According to r²SCAN, Co2PtAl4 (#12) has a mean distance from Co to its 11 nearest neighbours of 2.578 Å.